Relaxed structures from a DFT study of Al substituting for Hf at the (011) twin boundary in monoclinic HfO2

They can include metastable forms and reference structures, such as a clean host or a free molecule. Learned potentials proposed many of the starting structures, and made any amorphous part.

A periodic cell (AlHf107O216, charge -1), relaxed in r2SCAN:
324
Lattice="9.3556 -7.3571 0 5.9847 7.3571 0 -0.0218 0.1695 32.8333" pbc="T T T"
O 9.662 -6.728 0.272
O 5.42 0.628 0.272
O 10.533 0.63 0.273
O 5.966 -1.949 1.16
O 11.08 -1.948 1.159
O 6.837 5.41 1.161
Hf 9.035 -4.993 1.517
O 8.343 -2.886 1.5
O 3.047 0.959 1.475
O 8.159 0.959 1.474
O 13.273 0.959 1.476
Hf 4.795 2.364 1.515
Hf 9.906 2.364 1.517
O 4.102 4.472 1.501
O 9.214 4.471 1.502
Hf 4.343 -0.857 1.704
Hf 9.457 -0.857 1.702
Hf 14.57 -0.857 1.705
O 5.649 -4.411 2.367
O 10.764 -4.411 2.364
O 6.521 2.946 2.366
O 9.571 -6.718 2.736
O 5.328 0.639 2.735
O 10.44 0.638 2.737
Hf 6.797 -2.775 3.014
Hf 11.912 -2.775 3.014
Hf 7.668 4.583 3.017
O 2.723 -0.848 3.249
O 7.837 -0.849 3.248
O 12.949 -0.848 3.25
O 7.933 -4.634 3.414
Hf 2.082 1.186 3.401
Hf 7.195 1.186 3.402
Hf 12.306 1.186 3.405
O 3.691 2.723 3.414
O 8.804 2.723 3.415
O 5.022 -1.886 3.521
O 10.135 -1.888 3.518
O 5.893 5.473 3.523
O 10.359 -5.412 4.961
O 7.429 -2.715 5.043
O 12.542 -2.714 5.042
O 6.116 1.946 4.961
O 11.229 1.945 4.965
O 8.298 4.643 5.045
Hf 3.914 -1.224 5.113
Hf 9.032 -1.223 5.111
Hf 14.141 -1.221 5.117
O 3.25 0.815 5.204
O 8.363 0.814 5.202
O 13.477 0.815 5.204
Hf 8.571 -4.579 5.474
Hf 4.329 2.777 5.472
Hf 9.441 2.776 5.476
O 5.653 -0.631 6.024
O 10.771 -0.631 6.019
O 6.523 6.727 6.031
O 4.603 -2.988 6.079
O 9.719 -2.986 6.078
O 5.473 4.37 6.081
Hf 1.678 0.942 6.714
Hf 6.795 0.941 6.714
Hf 11.907 0.939 6.722
O 7.001 -4.476 6.963
Hf 6.365 -2.431 6.985
Hf 11.483 -2.427 6.988
O 2.764 2.886 6.966
O 7.874 2.885 6.964
Hf 7.23 4.927 6.997
O 2.816 -0.951 7.089
O 7.932 -0.951 7.085
O 13.045 -0.948 7.094
O 9.279 -5.516 7.269
O 5.038 1.837 7.27
O 10.144 1.829 7.274
O 5.219 -1.801 8.551
O 10.341 -1.79 8.551
O 6.075 5.55 8.564
O 2.325 0.982 8.732
O 7.437 0.984 8.73
O 12.55 0.978 8.741
Hf 8.13 -4.891 8.853
O 7.494 -2.848 8.868
O 12.616 -2.842 8.879
Hf 3.896 2.468 8.851
Hf 9.004 2.47 8.859
O 8.358 4.512 8.872
Hf 3.465 -0.909 9.119
Hf 8.578 -0.902 9.114
Hf 13.683 -0.895 9.146
O 9.893 -4.324 9.748
O 10.769 3.02 9.749
O 8.858 -6.682 9.774
O 4.606 0.665 9.787
O 9.709 0.667 9.804
O 5.637 3.036 9.767
Hf 5.93 -2.745 10.365
Hf 11.051 -2.733 10.37
Hf 6.788 4.623 10.382
O 1.887 -0.785 10.619
O 7.01 -0.784 10.614
O 12.11 -0.782 10.643
Hf 1.236 1.257 10.693
Hf 6.348 1.25 10.719
O 7.068 -4.63 10.789
Hf 11.439 1.252 10.752
O 2.826 2.743 10.774
O 7.933 2.743 10.781
O 4.137 -1.911 10.865
O 9.264 -1.901 10.856
O 5.043 5.534 10.926
O 9.468 -5.494 12.289
O 5.231 1.884 12.289
O 10.332 1.92 12.304
O 6.577 -2.686 12.389
O 11.677 -2.694 12.416
Hf 3.045 -1.181 12.436
Hf 8.193 -1.165 12.426
O 7.42 4.666 12.418
Hf 13.244 -1.166 12.513
O 2.408 0.858 12.551
O 7.535 0.862 12.568
O 12.625 0.858 12.613
Hf 7.703 -4.559 12.819
Hf 3.465 2.791 12.801
Hf 8.559 2.8 12.829
O 4.902 -0.634 13.114
O 10.057 -0.631 13.133
O 8.859 -2.939 13.44
O 4.606 4.382 13.422
O 5.685 6.739 13.38
O 9.701 4.439 13.48
Hf 0.859 0.945 14.098
Hf 5.914 0.871 14.124
Hf 11.039 0.88 14.196
O 11.265 -4.457 14.294
O 6.173 -4.412 14.269
Hf 5.46 -2.353 14.324
O 7.201 -0.951 14.33
O 6.992 2.883 14.319
Hf 10.561 -2.336 14.366
O 2.021 -0.922 14.352
Hf 6.256 4.978 14.408
O 12.363 -0.976 14.493
O 4.234 1.875 14.612
O 9.382 1.968 14.649
O 8.535 -5.43 14.675
O 4.872 -0.611 15.59
O 9.946 -0.58 15.587
Hf 7.35 -4.674 16.101
O 11.73 -2.759 16.101
O 6.641 -2.712 16.107
Al 13.136 -1.492 16.092
Hf 2.968 -1.062 16.124
Hf 8.072 -1.068 16.135
O 1.888 0.936 16.15
O 11.926 1.195 16.141
Hf 3.182 2.695 16.094
Hf 8.265 2.718 16.116
O 7.527 4.643 16.078
O 5.546 6.416 16.08
O 7.058 0.951 16.177
O 4.81 4.196 16.174
O 4.039 -2.894 16.308
O 9.174 -2.866 16.279
O 8.526 -5.453 17.578
O 4.278 1.851 17.58
O 9.408 1.925 17.586
O 12.276 -1.014 17.721
Hf 6.174 4.943 17.709
Hf 10.57 -2.511 17.834
Hf 5.415 -2.514 17.855
O 1.914 -1.024 17.885
O 7.013 -1.01 17.918
O 6.181 -4.466 18.03
O 11.288 -4.506 17.976
Hf 11.11 0.882 18.034
O 7.013 2.903 17.958
Hf 0.829 0.869 18.098
Hf 5.971 0.893 18.096
O 4.556 -0.699 18.436
O 9.733 -0.694 18.429
O 5.595 6.678 18.749
O 4.635 4.303 18.918
O 8.926 -3.046 18.999
O 9.816 4.283 19.05
Hf 7.739 -4.613 19.434
Hf 3.479 2.717 19.416
Hf 8.576 2.738 19.417
O 7.494 0.819 19.649
O 12.597 0.8 19.627
Hf 2.989 -1.246 19.745
Hf 8.149 -1.221 19.749
Hf 13.248 -1.213 19.722
O 2.382 0.809 19.661
O 11.656 -2.662 19.825
O 6.582 -2.658 19.875
O 7.448 4.657 19.875
O 9.416 -5.66 19.958
O 5.15 1.635 19.956
O 10.242 1.613 19.952
O 4.278 -1.612 21.295
O 9.398 -1.625 21.296
O 5.091 5.653 21.314
O 7.054 -4.649 21.449
O 2.827 2.733 21.445
Hf 1.247 1.266 21.526
Hf 6.359 1.258 21.539
Hf 11.451 1.26 21.508
O 7.931 2.702 21.465
O 1.896 -0.764 21.649
O 7.035 -0.754 21.65
O 12.128 -0.757 21.64
Hf 5.917 -2.714 21.86
Hf 11.047 -2.712 21.851
Hf 6.787 4.636 21.85
O 9.82 -4.267 22.321
O 5.576 3.074 22.328
O 10.678 3.088 22.305
O 8.93 -6.649 22.6
O 4.695 0.713 22.638
O 9.812 0.712 22.641
Hf 3.473 -0.837 23.096
Hf 8.597 -0.837 23.105
Hf 13.701 -0.841 23.094
O 7.488 -2.799 23.332
O 12.6 -2.797 23.343
O 8.361 4.562 23.337
Hf 8.151 -4.827 23.391
Hf 3.912 2.535 23.403
Hf 9.022 2.536 23.398
O 2.346 1.076 23.52
O 7.461 1.069 23.533
O 12.578 1.07 23.527
O 5.131 -1.911 23.693
O 10.25 -1.914 23.688
O 6.008 5.459 23.694
O 9.376 -5.253 24.966
O 5.138 2.114 24.976
O 10.254 2.119 24.971
O 2.815 -0.873 25.139
O 7.93 -0.881 25.141
O 13.042 -0.88 25.14
Hf 6.364 -2.335 25.235
Hf 11.478 -2.335 25.234
Hf 7.236 5.025 25.233
O 7.023 -4.362 25.33
O 2.78 2.992 25.334
O 7.894 2.995 25.333
Hf 1.681 1.036 25.541
Hf 6.795 1.036 25.545
Hf 11.909 1.036 25.537
O 5.573 -0.514 26.008
O 10.684 -0.514 26.003
O 6.446 6.843 26.013
O 4.724 -2.886 26.377
O 9.835 -2.889 26.372
O 5.594 4.47 26.374
Hf 8.598 -4.439 26.78
Hf 4.357 2.921 26.785
Hf 9.472 2.921 26.782
O 3.245 0.964 27.014
O 8.358 0.963 27.013
O 13.471 0.963 27.011
Hf 3.92 -1.051 27.104
Hf 9.034 -1.053 27.103
Hf 14.146 -1.052 27.102
O 7.461 -2.511 27.203
O 12.574 -2.512 27.204
O 8.334 4.848 27.204
O 10.22 -5.563 27.374
O 5.976 1.792 27.379
O 11.09 1.791 27.376
O 5.15 -1.345 28.705
O 10.264 -1.348 28.703
O 6.02 6.009 28.705
O 7.958 -4.476 28.796
O 3.716 2.882 28.8
O 8.829 2.882 28.798
Hf 2.157 1.44 28.896
Hf 7.272 1.44 28.897
Hf 12.383 1.44 28.894
O 2.78 -0.612 29.008
O 7.894 -0.612 29.007
O 13.007 -0.612 29.006
Hf 6.787 -2.505 29.208
Hf 11.901 -2.506 29.209
Hf 7.658 4.852 29.209
O 5.573 -4.074 29.58
O 10.686 -4.074 29.579
O 6.445 3.283 29.582
O 0.705 0.901 30.347
O 10.932 0.901 30.348
O 5.82 0.902 30.351
Hf 4.306 -0.683 30.562
Hf 9.42 -0.683 30.56
Hf 14.533 -0.683 30.561
O 8.331 -2.66 30.668
O 3.328 1.218 30.724
O 8.442 1.218 30.724
O 13.554 1.219 30.723
O 4.089 4.698 30.669
O 9.203 4.699 30.669
Hf 9.105 -4.627 30.798
Hf 4.863 2.731 30.799
Hf 9.977 2.731 30.799
O 5.936 -1.748 31.083
O 11.049 -1.748 31.083
O 6.807 5.61 31.084
O 10.491 -4.257 32.332
O 6.248 3.1 32.336
O 11.363 3.1 32.333
O 7.875 -4.48 32.546
O 3.17 -0.765 32.462
O 8.283 -0.765 32.461
O 13.396 -0.764 32.462
Hf 2.159 1.236 32.483
Hf 7.273 1.236 32.482
Hf 12.387 1.236 32.484
O 3.632 2.877 32.546
O 8.746 2.878 32.546
Hf 7.073 -2.56 32.555
Hf 12.187 -2.559 32.555
Hf 7.944 4.799 32.557

A periodic cell (AlHf107O216, charge -1), relaxed in r2SCAN:
324
Lattice="9.3556 -7.3571 0 5.9847 7.3571 0 -0.0218 0.1695 32.8333" pbc="T T T"
O 6.653 -4.255 0.132
O 11.766 -4.256 0.132
O 7.524 3.101 0.132
O 4.43 -0.766 0.276
O 9.543 -0.766 0.276
O 14.656 -0.765 0.276
Hf 3.427 1.236 0.316
Hf 8.541 1.236 0.316
Hf 13.654 1.236 0.316
O 9.146 -4.481 0.377
Hf 8.33 -2.563 0.374
O 4.903 2.875 0.377
O 10.017 2.875 0.377
Hf 4.088 4.794 0.375
Hf 9.201 4.794 0.374
O 1.552 0.805 0.929
O 6.665 0.806 0.929
O 11.779 0.805 0.929
O 7.21 -1.78 1.814
O 12.323 -1.78 1.814
O 8.081 5.577 1.814
O 8.537 -6.237 2.135
O 4.295 1.12 2.136
O 9.409 1.12 2.135
Hf 10.277 -4.825 2.184
O 4.474 -2.717 2.156
O 9.587 -2.717 2.156
Hf 6.035 2.532 2.184
Hf 11.149 2.532 2.184
O 5.345 4.64 2.156
Hf 5.589 -0.693 2.367
Hf 10.702 -0.693 2.366
Hf 6.46 6.664 2.366
O 6.901 -4.248 3.015
O 2.659 3.109 3.015
O 7.772 3.108 3.015
O 1.463 0.801 3.396
O 6.576 0.801 3.396
O 11.69 0.801 3.396
Hf 8.048 -2.608 3.676
Hf 13.161 -2.608 3.675
Hf 8.919 4.749 3.675
O 3.971 -0.684 3.909
O 9.085 -0.684 3.909
O 14.198 -0.684 3.909
O 9.182 -4.469 4.071
Hf 3.329 1.349 4.066
Hf 8.443 1.349 4.065
Hf 13.556 1.349 4.065
O 4.94 2.888 4.071
O 10.054 2.887 4.071
O 6.27 -1.725 4.177
O 11.383 -1.725 4.176
O 7.141 5.632 4.175
O 2.259 2.114 5.621
O 7.373 2.113 5.621
O 12.486 2.114 5.621
O 3.572 -2.553 5.699
O 8.685 -2.553 5.699
O 4.442 4.805 5.699
Hf 5.172 -1.057 5.779
Hf 10.285 -1.057 5.779
Hf 6.044 6.301 5.777
O 8.748 -6.376 5.86
O 4.505 0.98 5.861
O 9.619 0.98 5.861
Hf 9.826 -4.416 6.138
Hf 5.584 2.941 6.136
Hf 10.698 2.941 6.138
O 5.859 -2.822 6.743
O 10.973 -2.822 6.743
O 1.803 -0.466 6.674
O 6.915 -0.466 6.678
O 12.028 -0.465 6.677
O 6.731 4.535 6.741
Hf 2.94 1.106 7.382
Hf 8.054 1.106 7.381
Hf 13.168 1.108 7.381
O 8.262 -4.308 7.625
Hf 12.739 -2.265 7.649
O 4.019 3.047 7.622
O 9.133 3.046 7.625
Hf 7.624 -2.265 7.653
O 4.079 -0.787 7.746
O 9.192 -0.787 7.746
O 14.305 -0.784 7.743
Hf 8.497 5.091 7.65
O 10.533 -5.363 7.931
O 6.293 1.996 7.929
O 11.407 1.996 7.931
O 6.488 -1.626 9.216
O 11.6 -1.622 9.212
O 7.361 5.736 9.209
O 3.592 1.145 9.395
O 8.705 1.14 9.394
O 13.819 1.148 9.393
Hf 9.4 -4.723 9.525
O 3.646 -2.683 9.53
O 8.758 -2.679 9.532
Hf 5.156 2.632 9.52
Hf 10.271 2.631 9.524
O 4.515 4.678 9.523
Hf 4.729 -0.737 9.787
Hf 9.842 -0.738 9.787
Hf 5.602 6.622 9.781
O 6.049 -4.166 10.414
O 11.168 -4.166 10.404
O 6.923 3.187 10.407
O 0.756 0.835 10.466
O 5.873 0.835 10.459
O 10.985 0.833 10.463
Hf 7.198 -2.574 11.042
Hf 12.311 -2.568 11.029
Hf 8.068 4.782 11.034
O 3.16 -0.613 11.29
O 8.275 -0.611 11.3
O 13.393 -0.604 11.287
O 8.338 -4.451 11.447
Hf 2.492 1.423 11.401
Hf 7.611 1.42 11.392
Hf 12.723 1.424 11.397
O 4.097 2.908 11.441
O 9.212 2.892 11.443
O 5.414 -1.731 11.525
O 10.521 -1.737 11.527
O 6.275 5.613 11.511
O 10.75 -5.259 12.961
O 6.514 2.073 12.966
O 11.618 2.077 12.974
O 7.839 -2.537 13.079
O 12.961 -2.512 13.053
Hf 4.32 -1.003 13.11
Hf 9.441 -0.995 13.116
O 8.715 4.811 13.054
Hf 5.219 6.38 13.104
O 3.7 1.043 13.255
O 8.798 1.044 13.274
O 13.919 1.051 13.253
Hf 8.972 -4.375 13.498
Hf 4.745 2.994 13.471
Hf 9.846 2.975 13.492
O 1.115 -0.444 13.721
O 6.188 -0.457 13.787
O 11.31 -0.437 13.759
O 5.03 -2.774 14.087
O 10.138 -2.745 14.117
O 5.9 4.616 14.089
Hf 2.091 1.041 14.794
Hf 7.18 1.031 14.798
Hf 12.306 1.048 14.802
O 7.447 -4.281 15.027
Hf 11.863 -2.158 14.987
O 3.369 -0.832 15.021
O 8.467 -0.79 15.04
O 13.589 -0.78 15.024
O 3.205 3.134 14.953
O 8.331 3.15 15.045
Hf 7.585 5.212 15.034
Hf 6.695 -2.176 15.051
O 9.825 -5.211 15.321
O 10.681 2.148 15.339
O 5.603 2.189 15.309
O 0.962 -0.441 16.157
O 6.091 -0.395 16.244
O 11.212 -0.439 16.222
O 3.309 1.145 16.65
Hf 4.424 2.894 16.732
Hf 8.744 -4.466 16.801
O 7.912 -2.533 16.823
O 13.005 -2.543 16.828
Hf 9.57 2.988 16.769
O 5.307 -2.745 16.893
Hf 9.345 -0.868 16.877
Hf 14.473 -0.886 16.91
Hf 4.185 -0.733 16.919
O 8.356 1.132 16.855
O 13.466 1.104 16.887
O 6.193 4.61 16.924
O 8.811 4.941 16.927
O 10.381 -2.772 16.964
O 5.539 2.109 18.236
O 10.669 2.116 18.231
O 9.913 -5.324 18.253
Hf 6.602 -2.385 18.493
Hf 11.702 -2.433 18.52
Hf 7.477 5.089 18.538
O 13.12 -0.879 18.622
O 8.07 -0.836 18.607
O 8.257 3.019 18.64
O 7.436 -4.369 18.658
O 2.815 -0.494 18.657
Hf 12.285 1.032 18.73
Hf 7.202 1.091 18.71
O 3.105 2.895 18.669
O 6.247 6.697 18.803
O 5.538 -0.562 18.866
O 10.663 -0.587 18.887
Al 2.096 1.274 18.928
O 4.992 -2.909 19.689
O 10.12 -2.959 19.756
O 5.929 4.393 19.772
Hf 8.98 -4.587 20.085
Hf 4.695 2.833 20.11
Hf 9.801 2.865 20.079
O 13.801 0.938 20.311
O 8.715 0.971 20.308
Hf 9.285 -1.098 20.396
Hf 4.161 -1.019 20.382
Hf 5.033 6.218 20.377
O 12.85 -2.581 20.504
O 7.723 -2.514 20.509
O 3.68 1.015 20.456
O 8.615 4.891 20.471
O 1.261 1.584 20.573
O 6.35 1.683 20.598
O 11.43 1.684 20.597
O 5.471 -1.42 21.913
O 10.605 -1.427 21.922
O 6.348 5.929 21.928
O 8.263 -4.512 22.093
O 9.122 2.897 22.09
Hf 2.473 1.41 22.209
Hf 7.562 1.415 22.184
Hf 12.668 1.398 22.177
O 4.027 2.909 22.157
O 3.086 -0.621 22.333
O 8.217 -0.605 22.304
O 13.313 -0.623 22.312
Hf 7.1 -2.562 22.491
Hf 12.227 -2.566 22.524
Hf 7.981 4.811 22.5
O 5.873 -4.118 22.901
O 10.969 -4.117 22.883
O 6.754 3.247 22.924
O 0.8 0.869 23.319
O 5.916 0.875 23.314
O 11.023 0.87 23.312
Hf 4.685 -0.675 23.746
Hf 9.796 -0.679 23.741
Hf 5.552 6.684 23.743
Hf 9.353 -4.666 24.044
O 3.571 -2.639 23.981
O 8.675 -2.641 23.963
O 4.444 4.733 24.003
Hf 5.123 2.705 24.06
Hf 10.23 2.699 24.052
O 3.562 1.24 24.179
O 8.671 1.245 24.169
O 13.774 1.237 24.167
O 6.314 -1.782 24.332
O 11.419 -1.798 24.346
O 7.188 5.575 24.336
O 10.608 -5.049 25.609
O 6.369 2.301 25.622
O 11.476 2.305 25.61
O 4.02 -0.716 25.784
O 9.132 -0.718 25.777
O 14.248 -0.706 25.789
Hf 7.57 -2.173 25.875
Hf 12.689 -2.169 25.89
Hf 8.443 5.185 25.88
O 8.239 -4.199 25.977
O 3.999 3.159 25.988
O 9.11 3.158 25.983
Hf 2.89 1.202 26.195
Hf 8.006 1.199 26.192
Hf 13.118 1.202 26.192
O 1.659 -0.347 26.633
O 6.773 -0.349 26.631
O 11.882 -0.345 26.63
O 5.941 -2.721 27.031
O 11.058 -2.721 27.042
O 6.813 4.638 27.036
Hf 9.815 -4.268 27.43
Hf 5.576 3.087 27.437
Hf 10.686 3.088 27.433
O 8.7 -6.226 27.657
O 4.458 1.128 27.658
O 9.573 1.127 27.655
O 3.563 -2.341 27.849
O 8.674 -2.34 27.845
Hf 5.135 -0.887 27.755
Hf 10.248 -0.889 27.756
Hf 6.007 6.473 27.756
O 4.434 5.019 27.851
O 2.073 1.948 28.023
O 7.189 1.944 28.025
O 12.302 1.949 28.021
O 6.373 -1.18 29.347
O 11.487 -1.176 29.348
O 7.245 6.179 29.349
O 9.175 -4.305 29.443
O 4.933 3.05 29.445
O 10.047 3.049 29.444
Hf 7.619 -5.749 29.545
Hf 3.376 1.607 29.546
Hf 8.491 1.606 29.546
O 4.004 -0.445 29.657
O 9.117 -0.446 29.656
O 14.232 -0.443 29.656
Hf 8.008 -2.34 29.86
Hf 13.121 -2.339 29.861
Hf 8.879 5.018 29.861
O 6.788 -3.906 30.216
O 11.903 -3.905 30.216
O 7.66 3.451 30.216
O 1.92 1.067 30.984
O 7.034 1.067 30.985
O 12.147 1.067 30.984
Hf 5.533 -0.514 31.209
Hf 10.647 -0.513 31.21
Hf 6.405 6.845 31.21
O 4.442 -2.497 31.317
O 9.556 -2.496 31.317
O 5.313 4.861 31.318
O 8.79 -5.965 31.375
O 4.548 1.391 31.375
O 9.662 1.391 31.376
Hf 10.338 -4.46 31.454
Hf 6.096 2.896 31.454
Hf 11.21 2.896 31.454
O 7.164 -1.58 31.731
O 12.277 -1.58 31.732
O 8.035 5.777 31.732
